CuLa3O6(110) surface in P2/m, 12.6 Å film | r2SCAN+D3(BJ)-ATM | E_vac − E_CBM 4.36 eV
ZnHg2Te3(010) surface in Cc, 20.3 Å film | r2SCAN meta-GGA | E_vac − E_CBM 4.43 eV
Cu2MgSiSe3Te(010) surface in Cm, 12.2 Å film | r2SCAN meta-GGA | E_vac − E_CBM 3.69 eV
Zr2Sc2O7(010) surface in C2/m, 4.4 Å film | DFT (PBEsol) | E_vac − E_CBM 2.56 eV
BiLuO3(100) surface in Pnma, 6.1 Å film | HSE06 hybrid DFT | E_vac − E_CBM 2.50 eV
SrLi2AsH(100) surface in Cmcm, 4.2 Å film | SCAN | E_vac − E_CBM 1.86 eV
AgRbH2Br4(010) surface in I222, 4.0 Å film | r2SCAN meta-GGA | E_vac − E_CBM 2.18 eV
ZrS2Br2, Sb substituting for S (site 1 of 2) in a sheet, 25% Sb | BEEF-vdW (remark: doubtful) | E_vac − E_CBM 5.48 eV
BiSrBaAt(11-20) surface in R3m, 10.0 Å film | sX-LDA | E_vac − E_CBM 2.94 eV
RbLi2SbBr6 in R-3, (10-10) surface, 7.9 Å film | HISS+SOC | E_vac − E_CBM 4.33 eV
AcZnAsO in P4/nmm, (101) surface, 7.6 Å film | HSE06 hybrid DFT | E_vac − E_CBM 1.46 eV
Zn2HgS2Te(100) surface in Imm2, 8.0 Å film | SG4 | E_vac − E_CBM 3.85 eV
AuRbSeS2(100) surface in C2/c, 12.1 Å film | rev-vdW-DF2 (remark: doubtful: the cells may differ in a second way, such as a distortion that only some of them made, so their differences needn't come from the stated change) | E_vac − E_CBM 3.40 eV
CdSrAsI in R-3m, 2D form, 1 layer | HSE12 | E_vac − E_CBM 4.38 eV
LaYO3 (lanthanum yttriate) in R-3, (0001) slab, 10.2 Å film | DFT (PBEsol) | E_vac − E_CBM 0.87 eV
AgBGeO4(100) surface in I-4, 12.1 Å film | optB86b-vdW | E_vac − E_CBM 3.98 eV